| Compound | Space group | System | Method | Result | experiment |
|---|---|---|---|---|---|
| InS | P6_3/mmc, #194 | at 8 GPa | GLLB-SC | calculated minimum direct energy gap 2.176 eV | InS (β, orthorhombic) at ambient pressure: smallest direct gap 2.58 eV |
| CrCs4GeBr12 | R-3m, #166 | -1.5% uniaxial strain along [0001] | N12 | magnetic moment 0.12 Bohr magnetons per atom | - |
| Al2NP | Pmn2_1, #31 | - | SOGGA11 | formation energy per atom -0.84 eV atom⁻¹ | - |
| Al5Ga2P4As3 | R3m, #160 | +1.5% biaxial strain in the (10-10) plane, other dimensions held | PET-OMAD-S (machine-learned potential) | total energy per atom referenced to zero strain 5.144 meV/atom; average of the two in-plane principal stresses (tension taken as positive) 2.520 GPa | - |
| Mn2Gd2O7 | C2/m, #12 | -2.4% uniaxial strain along [100] | r2SCAN meta-GGA | density of electronic states g(E) within roughly 0.4 eV on either side of the Fermi level 0.215 states/eV per atom; spin polarisation in the vicinity of the Fermi level 100 %; maximum spin magnetic moment on a single atom 6.779 Bohr magnetons; total energy per atom referenced to zero strain 3.299 meV/atom; uniaxial normal stress (compression negative) -2.904 GPa | - |
| In2AlGa2P4As | Cm | - | HSE06 hybrid DFT | unit cell dimension a 20.81 Å; b-axis lattice constant 4.008 Å; c 5.690 Å; mass per unit volume 4.327 g cm⁻³; nearest-neighbor distance averaged over all atoms 2.412 Å; conventional unit cell angle β 105.9 ° | - |
| CsCl-type GaRu | - | -1.5% biaxial strain in the (001) plane | HSE06 hybrid DFT | calculated E_gap 0.00 eV | - |
| Cd2STe | R3m, #160 | R3m order with 12% unlike pairs | BEEF-vdW | energy difference ΔE with respect to the R3m arrangement having 25% dissimilar-atom pairs -1.667 meV/atom | - |